At the r2SCAN on r2SCAN+rVV10 geometries level, an I atom (bonded to 3 Ru of the surface) of reacted HI (split into I (on Ru) and H (on Ru)) on bare Ru(0001) slab (coverage 0.99 × 10¹⁴ cm⁻²) (remark: other products may be lower) shows a Bader charge of I (ground state) of -0.17 e, a Bader charge of I (with the core hole, counting its charge) of 0.07 e and an adsorbate's gain of Bader electrons with the core hole (which overstates the charge transfer) of 0.76.